First-principles data

We ran HSE06 hybrid DFT on WMn2Ge (P4/mmm) (+2.25% biaxial strain in the (001) plane, other dimensions held) and found that its electronic density of states near the Fermi level (within about 0.2 eV) is 0.153 states/eV per atom and its Fermi velocity averaged over the Fermi surface is 5.652 10⁵ m/s.
When monoclinic RbInI4O12 (C2) (-0.5% biaxial strain parallel to (001)) is calculated with DFT (PBEsol), the conduction-band effective mass is 1.75 m0.
We ran HSE06 hybrid DFT on tetragonal strontium stannate (I4/mcm) (at 3 gigapascals) (remark: doubtful) and found that its hole eff. mass (directional harmonic avg.) is 1.774 m0.
When monoclinic Ca2Cd3Cu2 (C2/m) (+1.6% (001) biaxial strain, out-of-plane dimension fixed) is calculated with DFT (PBEsol), the electronic density of states near the Fermi level (within about 0.2 eV) is 0.468 states/eV per atom, the total energy per atom referenced to zero strain is 3.651 meV per atom and the average of the two in-plane principal stresses (tension taken as positive) is 1.761 GPa.